With HSE06 on r2SCAN+rVV10 geometries, we obtain for a vertical heterostructure of one PtS$_{2}$ monolayer on one polar α-In$_{2}$Se$_{3}$-type Al$_{2}$Te$_{3}$ monolayer ((2×2)/(√3×√3)R30° supercell, polar layer strained to match, polarization pointing away from PtS$_{2}$ on its octahedral side) (remark: not checked against measurements) a CBM offset ΔE$_{CBM}$ of PtS$_{2}$ referenced to the polar layer of 0.326 eV and an E$_{CB}$ of PtS$_{2}$ on the vacuum scale (zero in the vacuum beneath the polar layer) of -2.826 eV.